GaN [P63mc], wurtzite structure, under a constant hydrostatic pressure of 4 GPa, in tension along [2-1-10], other stresses relaxed, stress and strain counted from the hydrostatic state by r2SCAN => length of the most stretched Ga–N bond at 12.5% tensile strain 2.019 angstrom, length of the most stretched Ga–N bond at 15% tensile strain 2.040 angstrom, length of the most stretched Ga–N bond at 17.5% tensile strain 2.061 angstrom, length of the most stretched Ga–N bond at 20% tensile strain 2.083 angstrom, length of the most stretched Ga–N bond at 22.5% tensile strain 2.101 angstrom, length of the most stretched Ga–N bond at 23.8% tensile strain 2.111 angstrom